Computed values

* antipolar o-ZrO2 (201) film (Pbca, freestanding, 8 cation layers thick), indexed on a 10.1 × 5.3 × 5.1 Å cell, with 6 H2O taken up on each face per 75 Å² cell: r²SCAN+rVV10 (remark: this method missed its lab check) E_surf (mean of both faces, relative to the crystal and free H2O at 0 K) -0.1 J/m^2, binding energy per adsorbed H2O relative to the pristine film (negative for favorable binding) -1.435 eV
* cubic Ir (Fm-3m), (320) face, unreconstructed, vicinal to (110): LDA on rescaled PBEsol geometries (remark: not checked against measurements) E_surf 3.6 J/m^2
* unsupported 8-cation-layer Hf0.5Zr0.5O2 (100) slab cleaved from the centrosymmetric orthorhombic Pbcn phase, indexed on a 4.9 × 5.7 × 5.2 Å cell, Hf and Zr in alternate planes, bare: r²SCAN on r²SCAN+rVV10 geometries (remark: not checked against measurements; it may have no barrier to the lower form; only metastable) E_surf (mean of both faces) 2.0 J/m^2, relative energy ΔE referenced to monoclinic P21/c bulk 577.9 meV per cation, absolute electrostatic potential energy difference between the vacuum regions on either side of the slab 0.00 eV
* hexagonal Ti (P6_3/mmc), (11-29) face, unreconstructed, vicinal to (0001): PBEsol (remark: not checked against measurements) E_surf 2.3 J/m^2; vs measured: Ti (Im-3m): mean surface energy 1.69 J/m² (solid at melting point)
* a free-standing (100) film of 8 cation layers cut from tetragonal (P42/nmc) HfO2, indexed on a 3.6 × 3.6 × 5.2 Å cell, 2×1 cell, bare: r²SCAN+rVV10 (remark: not checked against measurements; it may have no barrier to the lower form; only metastable) E_surf (mean of both faces) 2.1 J/m^2, relative energy ΔE referenced to monoclinic P21/c bulk 724.6 meV per cation, E − E_min (E_min: lowest energy found for this film) 126 meV per cation, absolute electrostatic potential energy difference between the vacuum regions on either side of the slab 1.60 eV
* cubic Pt (Fm-3m), (553) face, unreconstructed, vicinal to (111): r²SCAN+rVV10 on rescaled PBEsol geometries (remark: not checked against measurements) E_surf 2.1 J/m^2; vs measured: Pt (Fm-3m): mean surface energy 2.28 J/m² (polycrystal)
* a free-standing (0001) film of 10 cation layers cut from wurtzite (P63mc) ZnO, 2×2 cell, with 2 × (F⁻ added on the positive face and H⁺ added on the negative face) per 36 Å² cell: one-shot HSE06 on r²SCAN+rVV10 orbitals and geometries (remark: not checked against measurements) E_surf (mean of both faces, relative to the crystal and free HF at 0 K) 0.3 J/m^2, total energy referenced to the bulk P63mc wurtzite crystal and isolated HF molecules (T = 0 K) 30.0 meV per cation